Computed values

We ran AM05 on Ta4Mo3 (space group P6/mmm) and found that its mean atomic volume is 17.1 Å3/atom.

We ran HSE on BaCaBi₂O₄I₂ (space group #38) (biaxially strained by +1% in the (001) plane) and found that its calculated band gap is 3.80 eV.

We ran GGA-PBEsol on NaLiCa₂AsP (space group #6) and found that its calculated band gap is 1.65 eV.

We ran r²SCAN on HfAuCuIn (space group #216) and found that its bulk resistivity at room temperature is 21.9 μΩ·cm.